First-principles data

Calculations on RuCoMn₃Ge₃ [P6₃22] with PBEsol yield a volume of 13.3 Å³/atom.

Calculations on Co2Pt2Ni3 [Cm] with SevenNet-l3i5 (machine-learned potential) yield a volume of 12.2 Å³/atom.